Formula, Case, Method, Remark, "Shortest N–Ge bond length, q = -1 [Å]", Displacement of N from the lattice site in charge state -1 [Å]
quartz-type GeO2, N at the O position (N_O), HSE06 hybrid DFT, this charge state isn't settled, 1.74, 0.27